With r²SCAN+rVV10, we obtain for the etch step (*O)3Si(OCH3) + HF(g) + H2O(g) → (*O)2SiF(OCH3) + *OH + H2O(g) (HF breaking the Si-O back bond, with H2O as the proton's relay) on SiO2(101) surface in the α-cristobalite phase with a silanol number of 4.9 OH/nm² (single silanols) (periodic slab with a lateral area of 1.63 nm²) (remark: not checked against measurements) an E_coads (both molecules before reaction, negative when bound) of -1.42 eV, an energy of reaction for infinitely separated reactants and products of 0.23 eV and an E(separated products) − E(separated reactants) at the best site found of -0.51 eV.